{"compound": "Cs6ZnS4", "space_group": "P63mc", "method": "r2SCAN+rVV10 shifted to the HSE06 gap", "ordinary index n_o at 589 nm (E ⊥ c)": 2.09, "refractive index n in the crystallographic c direction at λ = 589 nm": 2.10}
{"compound": "monoclinic Y2Te3", "space_group": "C2/m", "method": "r2SCAN+rVV10 shifted to the HSE06 gap", "refractive index at 589 nm at 13° to the c axis": 3.48, "refractive index n_b at 589 nm": 3.55, "589 nm refractive index along an indicatrix axis inclined at 33° to a": 3.62}
{"compound": "rhombohedral Sr3NiIrO6", "space_group": "R-3c", "method": "r2SCAN+U shifted to the HSE06 gap", "ordinary index n_o at 589 nm (E ⊥ c)": 1.53, "refractive index n in the crystallographic c direction at λ = 589 nm": 0.42}
{"compound": "CrVO4-type InPO4", "experiment": "refractive index = 1.608 (orthorhombic, least principal value), refractive index = 1.618 (orthorhombic, middle principal value)", "method": "r2SCAN shifted to the HSE06 gap", "refractive index along the a axis at 589 nm": 1.70, "refractive index n_b at 589 nm": 1.72, "refractive index n in the crystallographic c direction at λ = 589 nm": 1.74}
{"compound": "monoclinic Li4Ca2MgSi2N6", "space_group": "C2/m", "method": "r2SCAN shifted to the HSE06 gap", "refractive index n_b at 589 nm": 2.08, "589 nm refractive index along an indicatrix axis inclined at 15° to a": 2.08, "refractive index at 589 nm at 19° to the c axis": 2.14}
{"compound": "monoclinic Yb(OH)2Cl", "space_group": "P21/m", "method": "r2SCAN+rVV10 shifted to the HSE06 gap", "589 nm refractive index along an indicatrix axis inclined at 35° to a": 1.76, "refractive index n_b at 589 nm": 1.82, "refractive index at 589 nm at 19° to the c axis": 1.83}
{"compound": "tetragonal CuMgF4", "space_group": "I4/mcm", "method": "r2SCAN shifted to the HSE06 gap", "ordinary index n_o at 589 nm (E ⊥ c)": 1.48, "refractive index n in the crystallographic c direction at λ = 589 nm": 1.53}
{"compound": "orthorhombic HfP2Se6", "space_group": "Fdd2", "method": "r2SCAN+rVV10 shifted to the HSE06 gap", "refractive index along the a axis at 589 nm": 2.63, "refractive index n_b at 589 nm": 2.77, "refractive index n in the crystallographic c direction at λ = 589 nm": 3.01}
{"compound": "monoclinic Zr2OS3", "space_group": "C2/m", "method": "r2SCAN shifted to the HSE06 gap", "589 nm refractive index along an indicatrix axis inclined at 26° to a": 2.89, "refractive index n_b at 589 nm": 3.16, "refractive index at 589 nm at 53° to the c axis": 3.31}
{"compound": "orthorhombic CdZn4Te4S", "space_group": "Imm2", "method": "r2SCAN+rVV10 shifted to the HSE06 gap", "refractive index along the a axis at 589 nm": 2.98, "refractive index n_b at 589 nm": 2.93, "refractive index n in the crystallographic c direction at λ = 589 nm": 2.98}
{"compound": "orthorhombic PdCrO4", "space_group": "Cmmm", "method": "r2SCAN shifted to the HSE06 gap", "refractive index along the a axis at 589 nm": 3.49, "refractive index n_b at 589 nm": 4.24, "refractive index n in the crystallographic c direction at λ = 589 nm": 3.75}
{"compound": "monoclinic KCdMnBr5", "space_group": "C2/c", "method": "r2SCAN+U+rVV10 shifted to the HSE06 gap", "index of refraction at 589 nm approximately perpendicular to the bc-plane": 1.86, "refractive index n_b at 589 nm": 1.88, "refractive index at 589 nm at 8° to the c axis": 1.91}
{"compound": "triclinic C5H6N4", "space_group": "P-1", "method": "r2SCAN+rVV10 shifted to the HSE06 gap", "index of refraction at 589 nm along a principal axis tilted 20° from b": 1.55, "refractive index at 589 nm at 44° to the c axis": 1.94, "refractive index at 589 nm at 51° to the c axis": 2.00}
{"compound": "rhombohedral MgAs2Se4", "space_group": "R-3m", "method": "r2SCAN+rVV10 shifted to the HSE06 gap", "ordinary index n_o at 589 nm (E ⊥ c)": 5.77, "refractive index n in the crystallographic c direction at λ = 589 nm": 4.48}
{"compound": "rhombohedral Na4U3NpN8", "space_group": "R-3m", "method": "r2SCAN shifted to the HSE06 gap", "ordinary index n_o at 589 nm (E ⊥ c)": 3.14, "refractive index n in the crystallographic c direction at λ = 589 nm": 2.32}
{"compound": "NaCaBi", "space_group": "P-62m", "method": "r2SCAN shifted to the HSE06 gap + SOC", "ordinary index n_o at 589 nm (E ⊥ c)": 3.82, "refractive index n in the crystallographic c direction at λ = 589 nm": 3.39}
{"compound": "monoclinic MgPtAu2O4", "space_group": "P2/m", "method": "r2SCAN shifted to the HSE06 gap", "refractive index n_b at 589 nm": 2.72, "refractive index at 589 nm at 5° to the c axis": 2.93, "index of refraction at 589 nm approximately perpendicular to the bc-plane": 3.16}
{"compound": "monoclinic C13H5F5O2", "space_group": "P21", "method": "r2SCAN+rVV10 shifted to the HSE06 gap", "index of refraction at 589 nm approximately perpendicular to the bc-plane": 2.00, "refractive index at 589 nm at 4° to the c axis": 2.27, "refractive index n_b at 589 nm": 2.29}
{"compound": "orthorhombic PoO(SeO3)", "space_group": "Ima2", "method": "r2SCAN shifted to the HSE06 gap", "refractive index along the a axis at 589 nm": 2.29, "refractive index n_b at 589 nm": 2.15, "refractive index n in the crystallographic c direction at λ = 589 nm": 2.14}
{"compound": "orthorhombic Bi2Se2S", "space_group": "Immm", "method": "r2SCAN+rVV10 shifted to the HSE06 gap", "refractive index along the a axis at 589 nm": 5.88, "refractive index n_b at 589 nm": 6.23, "refractive index n in the crystallographic c direction at λ = 589 nm": 4.64}
{"compound": "monoclinic CaAsP", "space_group": "Cc", "method": "r2SCAN shifted to the HSE06 gap", "589 nm refractive index along an indicatrix axis inclined at 43° to a": 3.61, "refractive index at 589 nm at 18° to the c axis": 3.89, "refractive index n_b at 589 nm": 4.06}
{"compound": "triclinic C11H8ClN5O7", "space_group": "P-1", "method": "r2SCAN+rVV10 shifted to the HSE06 gap", "589 nm refractive index along an indicatrix axis inclined at 17° to a": 1.82, "index of refraction at 589 nm along a principal axis tilted 34° from b": 2.01, "refractive index at 589 nm at 39° to the c axis": 2.31}
{"compound": "triclinic C2H10CeCl3O3", "space_group": "P-1", "method": "r2SCAN+rVV10 shifted to the HSE06 gap", "refractive index at 589 nm at 44° to the c axis": 1.54, "589 nm refractive index along an indicatrix axis inclined at 40° to a": 1.57, "index of refraction at 589 nm along a principal axis tilted 30° from b": 1.60}
{"compound": "monoclinic Rb2LiVBr6", "space_group": "C2/m", "method": "r2SCAN+U+rVV10 shifted to the HSE06 gap", "589 nm refractive index along an indicatrix axis inclined at 38° to a": 1.89, "index of refraction at 589 nm along a principal axis tilted 13° from b": 1.92, "refractive index at 589 nm at 36° to the c axis": 1.93}